With r²SCAN+rVV10, we obtain for the reaction [CHO2]* + MoCl5 → Cl* + [CHO2]MoCl4* at a full inhibitor layer of HCOOH (bound by HCOOH + OH* → CHO2* + H2O; 4.5 per nm²) on amorphous Al2O3 with 7.2 OH per nm² (1.11 nm² cell) (remark: an unconfirmed saddle; one patch of a glass that a learned potential made; the slab has a lower form) a reacting Mo-O distance at the transition state of 2.03 Å, a reacting Cl-Al distance at the transition state of 2.39 Å, a reacting Mo-Cl distance at the transition state of 2.47 Å and a reacting O-Al distance at the transition state of 2.73 Å.

Calculations on the reaction MoO2Cl2 → MoOCl2* + O* at a full inhibitor layer of aniline (bound by aniline → C6H6N* + ½ H2; 2.6 per nm²) on clean (110) surface of molybdenum (A = 1.54 nm² per cell) with r²SCAN+rVV10 (remark: the inhibitors move aside, over an unknown barrier) yield a reacting Mo-O distance at the transition state (shorter of two) of 2.06 Å, a reacting Mo-O distance at the transition state (longer of two) of 2.69 Å and a reacting Mo-Mo distance at the transition state of 4.01 Å.

With r²SCAN+rVV10, we obtain for the reaction Mo(CO)6 → Mo(CO)5* + CO at a full inhibitor layer of benzotriazole (bound by benzotriazole + OH* → C6H4N3* + H2O; 2.1 per nm²), less one molecule per cell, on non-crystalline SiO$_{2}$ with 4.1 surface OH groups per square nanometer (A = 1.45 nm² per cell) (remark: one patch of a glass that a learned potential made; the reference layer relaxed to a lower form; the slab has a lower form) a reacting Mo-O distance at the transition state of 2.72 Å and a reacting Mo-C distance at the transition state of 2.84 Å.

Calculations on the reaction [C11H19O2]* + Mo(CO)6 → [C11H19O2]Mo(CO)5* + CO at a full inhibitor layer of 2,2,6,6-tetramethyl-3,5-heptanedione (enol) (bound by Hthd + NH2* → C11H19O2* + NH3; 1.7 per nm²), less one molecule per cell, on amorphous Si$_{3}$N$_{4}$ film surface with NH$_{2}$ and NH site densities of 4.3 and 4.3 nm⁻², respectively (A = 1.16 nm² per cell) with r²SCAN+rVV10 (remark: one patch of a glass that a learned potential made; the reference layer relaxed to a lower form; the slab has a lower form) yield a reacting Mo-O distance at the transition state of 2.69 Å and a reacting Mo-C distance at the transition state of 2.78 Å.

Calculations on the reaction MoCl5 → MoCl4* + Cl* at a full inhibitor layer of aniline (bound by aniline + OH* → C6H6N* + H2O; 3.9 per nm²), less one molecule per cell, on non-crystalline Ta$_{2}$O$_{5}$ with 4.7 surface OH groups per square nanometer (A = 1.27 nm² per cell) with r²SCAN+rVV10 (remark: an unconfirmed saddle; one patch of a glass that a learned potential made; the slab has a lower form) yield a reacting Mo-O distance at the transition state of 2.77 Å, a reacting Cl-Ta distance at the transition state of 4.09 Å, a reacting Mo-Cl distance at the transition state of 2.46 Å and a reacting O-Ta distance at the transition state of 1.88 Å.

Calculations on the reaction [C2H5O]* + MoO2Cl2 → Cl* + [C2H5O]MoO2Cl at a full inhibitor layer of ethanol (bound by EtOH → C2H5O* + ½ H2; 5.4 per nm²) on clean (0001) surface of cobalt (A = 1.47 nm² per cell) with r²SCAN+rVV10 yield a reacting Mo-O distance at the transition state of 2.82 Å, a reacting Mo-Cl distance at the transition state of 2.43 Å and a reacting Cl-Co distance at the transition state of 3.47 Å.

With r²SCAN+rVV10, we obtain for the reaction MoOF4 → MoF4* + O* at a full inhibitor layer of acetic acid (bound by AcOH → C2H3O2* + ½ H2; 7.4 per nm²), less one molecule per cell, on clean (110) surface of tungsten (A = 1.48 nm² per cell) (remark: the inhibitors move aside, over an unknown barrier) a reacting Mo-O distance at the transition state of 2.51 Å, a reacting Mo-W distance at the transition state of 3.66 Å and a reacting O-W distance at the transition state of 2.00 Å.

With r²SCAN+rVV10, we obtain for the reaction [C5H7O2]* + MoCl5 → Cl* + [C5H7O2]MoCl4* at a full inhibitor layer of acetylacetone (enol) (bound by Hacac + OH* → C5H7O2* + H2O; 2.8 per nm²), less one molecule per cell, on Cu$_{2}$O(100) with a bridging OH density of 5.6 nm⁻², as a model of the native oxide on Cu (A = 1.43 nm² per cell) (remark: its electronic state is in doubt) a reacting Mo-O distance at the transition state of 2.75 Å, a reacting Cl-Cu distance at the transition state of 2.12 Å, a reacting Mo-Cl distance at the transition state of 2.50 Å and a reacting O-Cu distance at the transition state of 3.17 Å.